Simulation summary

Ga dangling bond (backed by two As and one O) with added H near the interface of Al2O3 on cation-terminated In0.5Ga0.5As(001), 0.3 Å into In0.5Ga0.5As from its cation-terminated (001) underside, which forms interface 2 with Al2O3 by r2SCAN meta-GGA (remark: one site in one model; this method missed its lab check) => gallium-hydrogen bond length, charge state 0 1.563 Å, harmonic Ga-H stretching-mode wavenumber (q = 0) 1885 1/cm, anharmonic Ga–H stretching frequency, charge state 0 1822 1/cm, harmonic Ga-D bond-stretching wavenumber, charge state q = 0 1343 1/cm, Ga-D stretch frequency including anharmonicity, defect charge 0 1311 1/cm